Calculated properties

According to DFT (r2SCAN), Fe2Rh3Si (space group Cmmm) has a theoretical Eg of 0.00 eV.